crystal	space group	theory	V/N [Å³ per atom]
SrPt$_{4}$Ga$_{2}$ intermetallic	No. 136	GGA-PBEsol	17.4
ordered Mg$_{0.5}$Cd$_{0.25}$Zn$_{0.25}$O	No. 121	r2SCAN+D3(BJ)-ATM	12.7
RhCo$_{3}$Ni$_{2}$Al$_{6}$ intermetallic	No. 12	GGA-PBEsol	11.8
cesium rubidium gold phosphide CsRbAuP	No. 40	r2SCAN+D4	32.9
BaSr$_{2}$Ag$_{6}$ intermetallic	No. 191	PET-OMat-S (machine-learned potential)	28.5
scandium thallium indium selenide Sc$_{4}$Tl$_{3}$InSe$_{8}$	No. 166	MACE-MPA-0 (machine-learned potential)	26.5
Ge2STe	P21/m	HSE	24.8
NaGaTe2	C2/m	r²SCAN	27.6
Hf2S3Se	Pm	r2SCAN+D3(BJ)	23.1
TiCu$_{2}$ intermetallic	No. 194	GGA-PBEsol	13.1
Al$_{6}$P$_{2}$As$_{3}$Sb	No. 25	GGA-PBEsol	23.0
Co$_{2}$Pd$_{3}$Pt$_{5}$Cu$_{6}$ intermetallic	No. 1	PET-OMat-S (machine-learned potential)	13.6
tantalum nickel silicide TaNiSi	No. 166	r²SCAN	15.0
ScZr3In3	P63/m	GGA-PBEsol	22.0
CaPd$_{2}$Sn intermetallic	No. 33	r²SCAN	21.0
ordered Cd$_{0.5}$Hg$_{0.5}$Ge$_{0.5}$Si$_{0.5}$P$_{2}$	No. 82	r²SCAN	21.8